Relaxed structures from a DFT study of Ca on Al's site next to a vacancy of N in AlN (P63mc)

They can include metastable forms, forms that only their symmetry keeps from distorting, and reference structures, such as a clean host or a free molecule. Many lattices were held, and may come from another functional. Learned potentials proposed many of the starting structures, and made any amorphous part.

A supercell with the defect (79 Al, 1 Ca and 79 N atoms), relaxed in r2SCAN:
159
Lattice="-12.4285 0 0 6.2142 -5.3817 9.9579 -1.5536 13.4542 0" pbc="T T T"
Al -9.322 1.788 0.009
Al -6.208 1.785 0.02
Al -10.881 4.485 0.008
Al -4.653 4.486 0.021
Al -1.554 4.483 0
Al -9.322 7.183 0.007
Al -6.212 7.181 0.008
Al -3.105 12.558 0.034
N -10.845 -0.899 1.885
N -7.759 -0.896 1.888
N -4.671 -0.886 1.871
N -9.321 1.781 1.909
N -6.216 1.788 1.913
N -3.126 1.806 1.873
N 0.019 1.806 1.875
N -10.873 4.488 1.903
N -7.769 4.48 1.886
N -4.659 4.493 1.911
N -1.554 4.482 1.901
N -9.321 7.178 1.905
N -6.21 7.172 1.903
N -3.104 7.174 1.9
N 0.006 7.164 1.893
N -4.657 9.844 1.874
N -1.536 9.835 1.886
N -10.864 9.862 1.891
N -7.76 9.868 1.898
N -1.532 -0.907 1.99
Al -1.489 11.62 2.394
Al -10.88 0.899 2.481
Al -7.766 0.892 2.493
Al -4.657 0.896 2.494
Al -1.556 0.964 2.484
Al -9.318 3.586 2.478
Al -6.218 3.59 2.483
Al -3.111 3.592 2.499
Al 0.006 3.595 2.493
Al -10.866 6.275 2.491
Al -7.766 6.269 2.479
Al -4.661 6.282 2.496
Al -1.551 6.276 2.487
Al 0.027 8.947 2.475
Al -9.308 8.966 2.488
Al -6.213 8.961 2.493
Al -3.111 8.967 2.478
Al -4.713 11.629 2.483
Al -10.846 11.651 2.474
Al -7.763 11.662 2.491
N -3.322 -1.918 4.311
N -1.558 1.153 4.311
N -9.292 -1.815 4.373
N -6.255 -1.795 4.387
N -7.776 0.894 4.392
N -4.662 0.899 4.393
N 1.524 0.867 4.386
N -9.324 3.575 4.387
N -6.218 3.59 4.389
N -3.131 3.636 4.392
N 0.026 3.64 4.39
N -7.772 6.259 4.386
N -4.661 6.299 4.396
N -1.55 6.294 4.387
N 1.571 6.284 4.39
N -6.241 8.924 4.391
N 0.041 8.942 4.374
N -9.309 8.961 4.387
N -3.093 9.005 4.383
Ca -1.426 -0.966 4.878
Al -7.765 -0.894 4.984
Al -4.692 -0.911 4.976
Al 1.621 -0.931 4.962
Al -9.33 1.785 4.975
Al -6.215 1.794 4.976
Al -3.114 1.839 4.977
Al -0.01 1.854 4.976
Al -7.772 4.473 4.978
Al -4.672 4.504 4.98
Al -1.556 4.493 4.973
Al 1.571 4.499 4.982
Al -9.308 7.172 4.978
Al -6.229 7.156 4.984
Al -3.103 7.187 4.977
Al 0.017 7.154 4.98
Al -4.711 9.844 4.975
Al -1.486 9.817 4.957
Al -7.765 9.867 4.976
Al 1.581 9.851 4.978
N -6.215 -3.588 6.881
N -3.111 -3.59 6.878
N 0.008 -3.571 6.851
N 3.114 -3.591 6.875
N -7.776 -0.897 6.878
N -4.667 -0.898 6.882
N 1.54 -0.912 6.856
N -6.218 1.792 6.877
N -3.11 1.801 6.884
N -0.002 1.8 6.879
N 3.098 1.784 6.872
N -7.77 4.48 6.884
N -4.663 4.491 6.88
N -1.553 4.49 6.873
N 1.559 4.49 6.884
N -9.315 7.174 6.882
N -6.22 7.168 6.888
N -3.103 7.187 6.873
N 0.007 7.176 6.878
N -1.549 -0.9 7.119
Al -6.216 -1.791 7.468
Al -3.115 -1.794 7.504
Al 0.001 -1.796 7.535
Al 3.108 -1.798 7.468
Al -7.771 0.896 7.466
Al -4.657 0.895 7.465
Al -1.559 0.904 7.504
Al 1.54 0.895 7.461
Al -6.21 3.584 7.463
Al -3.106 3.591 7.466
Al -0.001 3.592 7.465
Al 3.105 3.579 7.463
Al -7.77 6.273 7.477
Al -4.656 6.282 7.463
Al -1.552 6.28 7.461
Al 1.563 6.281 7.476
Al -6.214 8.968 7.465
Al -3.11 8.982 7.46
Al 0.007 8.97 7.463
Al 3.114 8.964 7.475
N -4.658 -4.489 9.363
N -1.547 -4.479 9.362
N 1.551 -4.484 9.352
N 4.661 -4.492 9.383
N -6.22 -1.79 9.364
N -3.133 -1.811 9.405
N 0.029 -1.811 9.416
N 3.107 -1.789 9.36
N -4.657 0.896 9.368
N -1.553 0.926 9.404
N 1.552 0.891 9.363
N 4.66 0.896 9.367
N -6.206 3.583 9.364
N -3.103 3.594 9.367
N 0.003 3.591 9.362
N 3.11 3.579 9.361
N -7.769 6.274 9.393
N -4.652 6.28 9.362
N -1.55 6.278 9.357
N 1.565 6.283 9.382
Al -6.207 -3.581 9.948
Al 3.099 -3.583 9.949
Al -1.557 -0.896 9.919
Al -4.653 4.484 9.948
Al 1.556 4.477 9.946
Al 4.665 4.464 9.936
Al -6.2 7.178 9.936
Al -3.097 7.179 9.949
Al -0.003 7.18 9.946
Al -6.209 1.786 9.951
Al 3.105 1.786 9.956
Al -1.548 4.486 9.955
